Computed values

Q: What does r2SCAN+rVV10 give for Y2ZrTe5 (space group C2/m, monoclinic)?
A: The volume per atom is 34.3 A^3/atom.

Task: estimate the derived from DFT (r2SCAN) result for Ba6In4NOClF24 (space group Pm, monoclinic) (start: r²SCAN).
Answer: r2SCAN mean-field band gap underlying one-shot GW 1.03 eV

Task: estimate the DFT (r2SCAN) result for Ca2MoO4 (space group Fd-3m, cubic).
Answer: maximum atomic magnetic moment μ_max 0.97 Bohr magnetons, spontaneous magnetization 0.00 T and ferromagnetic stabilization energy relative to the lowest competing magnetic order -8 meV per magnetic atom

Task: estimate the DFT (PBEsol) result for VS (space group Pnma, orthorhombic).
Answer: modulus of rigidity 90 GPa and Young's modulus of elasticity 231 GPa